Simulation summary

Calculations on S substituting for Cl in rock-salt LiCl (Fm-3m) (1 in 27) with PBE+D3 yield a total spin magnetic moment of the cell of 1 μB and a largest on-site spin moment of 0.695 μB.
With LDA, we obtain for Bi substituting for Hf in Mn2HfTiO6 (R3) (1 in 4) a total spin magnetic moment of the cell of 1 μB and a largest on-site spin moment of 4.013 μB.
With r2SCAN+rVV10, we obtain for Pb replacing Al in AlBN$_2$ (Pmc2$_1$) (site fraction 1/8) a total spin magnetic moment of the cell of 1 μB and a largest on-site spin moment of 0.193 μB.
With TPSS, we obtain for a neutral Y vacancy defect (site 2 of 2) in Y$_2$TaNbO$_8$ (C2) (24-atom supercell) (remark: doubtful: the moment doesn't fit the electron count, so bands are partly filled on this k-mesh) a total spin magnetic moment of the cell of 1.826 μB and a largest on-site spin moment of 0.469 μB.
With PBE, we obtain for a neutral O vacancy defect (site 2 of 2) in trigonal K$_3$NaCr$_2$O$_8$ (28-atom supercell) a total spin magnetic moment of the cell of 2 μB.
With PBEsol, we obtain for N replacing O (site 1 of 3) in tantala (C2/m) (with 5% nitrogen) a total spin magnetic moment of the cell of 1 μB and a largest on-site spin moment of 0.261 μB.
Calculations on S replacing As (next to 4 In) in In$_3$Ga$_3$P$_4$As$_2$ (P3m1) (site fraction 1/6) with PBE (remark: doubtful) yield a total spin magnetic moment of the cell of 0.230 μB and a largest on-site spin moment of 0.026 μB.
With PBEsol, we obtain for a neutral S vacancy in MnS (R-3m) (28-atom cell) a total spin magnetic moment of the cell of 0.000 μB and a largest on-site spin moment of 3.937 μB.
Calculations on In replacing Sn in Sn$_2$TiGeSe$_8$ (P$\bar{4}$) (site fraction 1/4) with PBE yield a total spin magnetic moment of the cell of 0.954 μB and a largest on-site spin moment of 0.083 μB.
Calculations on Bi substituting for Sn (site 3 of 3) in Sn3GeO8 (Pmmm) (1 in 6) with rSCAN (remark: doubtful: the moment doesn't fit the electron count, so bands are partly filled on this k-mesh) yield a total spin magnetic moment of the cell of 0.630 μB and a largest on-site spin moment of 0.125 μB.
With PBEsol, we obtain for a neutral Pt vacancy in Mn2PtNi5 (P4/mmm) (32-atom cell) a total spin magnetic moment of the cell of 36.57 μB and a largest on-site spin moment of 3.190 μB.
With r2SCAN+rVV10, we obtain for neutral interstitial Li in BiFe$_2$AlO$_6$ (R3) (40-atom supercell) a total spin magnetic moment of the cell of 1 μB and a largest on-site spin moment of 3.728 μB.
With PBE+D3(BJ), we obtain for a neutral B vacancy defect in zinc-blende boron phosphide (54-atom supercell) (remark: doubtful) a total spin magnetic moment of the cell of 0.081 μB and a largest on-site spin moment of 0.005 μB.
With PBE, we obtain for a neutral Na interstitial in Na3ClI2 (P-3m1) (24-atom cell) (remark: doubtful) a total spin magnetic moment of the cell of 0.109 μB and a largest on-site spin moment of 0.003 μB.
With PBE, we obtain for a neutral P-on-Fe antisite in marcasite-type iron diphosphide (Pnnm) (24-atom supercell) a total spin magnetic moment of the cell of 0.970 μB and a largest on-site spin moment of 0.475 μB.
With r2SCAN+D3(BJ), we obtain for Cl replacing S (site 2 of 2) in Sn$_3$S$_2$Se$_4$ (P3m1) (with 25% chlorine) (remark: doubtful) a total spin magnetic moment of the cell of 0.278 μB and a largest on-site spin moment of 0.067 μB.
Calculations on Cl replacing O in nickel(II) oxide (R$\bar{3}$m) (site fraction 1/14) with PW91 (remark: doubtful) yield a total spin magnetic moment of the cell of 0.001 μB and a largest on-site spin moment of 1.324 μB.
Calculations on a neutral Cd-on-Al antisite in ZnCdAl$_4$O$_8$ (F$\bar{4}$3m) (28-atom supercell) with PBE+D3(BJ) (remark: doubtful) yield a total spin magnetic moment of the cell of 1 μB.
Calculations on a neutral Al vacancy defect in 2H-aluminum nitride (36-atom supercell) with SCAN yield a total spin magnetic moment of the cell of 3 μB and a largest on-site spin moment of 0.467 μB.
Calculations on a neutral N vacancy in Ge3N4 (I-43d) (28-atom cell) with rSCAN yield a total spin magnetic moment of the cell of 1 μB and a largest on-site spin moment of 0.084 μB.
Calculations on Ga replacing Si (site 1 of 2) in GeSi$_2$N$_4$ (P2$_1$/m) (site fraction 1/8) with PBE (remark: doubtful: the moment doesn't fit the electron count, so bands are partly filled on this k-mesh) yield a total spin magnetic moment of the cell of 0.713 μB and a largest on-site spin moment of 0.243 μB.
Calculations on N replacing O (site 3 of 3) in β-gallium(III) oxide (C2/m) (with 16.7% nitrogen) with LDA yield a total spin magnetic moment of the cell of 1 μB and a largest on-site spin moment of 0.297 μB.
Calculations on a neutral Al vacancy in MnAlO3 (P-1) (30-atom cell) with r2SCAN yield a total spin magnetic moment of the cell of 1 μB and a largest on-site spin moment of 3.167 μB.
With PBEsol, we obtain for a neutral As vacancy defect in Al$_2$AsSb (P3m1) (36-atom supercell) (remark: doubtful) a total spin magnetic moment of the cell of 0.411 μB and a largest on-site spin moment of 0.013 μB.